Calculated properties

With r²SCAN, we obtain for beta-K2SO4-type Ba2SiO4 a bulk modulus divided by modulus of rigidity of 2.13, a longitudinal acoustic velocity of 4.89 km s⁻¹, a transverse sound velocity of 2.63 km s⁻¹, a Debye sound velocity v_D of 2.94 km s⁻¹, a Debye temperature T_D of 347 K and an amorphous limit of the lattice thermal conductivity of 0.89 W/mK. With HSE06, we obtain for NaTlRuBr6 (C2) a calculated band gap E_g of 1.20 eV. With r²SCAN, we obtain for YTi2Co3 (P4/mmm) a Bader partial charge averaged over Y sites of 1.38 e, a Bader partial charge averaged over Ti sites of 1.32 e and a Bader partial charge averaged over Co sites of -1.34 e. With r²SCAN, we obtain for Sc4CoNi2Pd (R-3m, #166) a formation enthalpy of -0.53 eV/atom. Calculations on LiPd3Ga (Cmcm, #63) with r²SCAN yield an average interband ε₂ between 800 and 2500 nm of 29. With r²SCAN, we obtain for Zr2PdPtAl2 (P-6m2, #187) a principal component of the electric field gradient at the palladium site of 8.45 ×10²¹ V/m², an EFG asymmetry (Pd) of 0.00, a magnitude of the Pd quadrupole coupling constant of 135 MHz and a highest pure quadrupole resonance frequency of palladium of 40.5 MHz. With r²SCAN+rVV10, we obtain for NH4CuPO4·H2O (P2_1/c, #14) a net spin moment of 0.04 μ_B/atom. With r²SCAN, we obtain for Hf2TiPd4Sb4 (I-42m) a m_e* in the ab plane of 0.82 m_e and an electron mass parallel to the c-axis of 1.9 m_e. Calculations on HfZrMoAu (P4mm, #99) with r²SCAN yield an imaginary part of the interband dielectric function at 0.5 eV of 64, an imaginary part of the interband dielectric function at 0.75 eV of 44, an imaginary part of the interband dielectric function at 1 eV of 26, an imaginary part of the interband dielectric function at 1.25 eV of 25, an imaginary part of the interband dielectric function at 1.5 eV of 20 and an imaginary part of the interband dielectric function at 2 eV of 19. With r²SCAN, we obtain for Pd3Ga2S2 (R-3m) an atomic volume of 17.1 Å³ per atom. With r²SCAN, we obtain for Rh4Sn3Bi (Pm, #6) an atomic volume of 19.2 Å³ per atom. Calculations on Ba2NiZn6 (P-3m1) with r²SCAN yield a width of the hyperbolic region of 0.00 eV and an average interband ε₂ between 800 and 2500 nm of 37.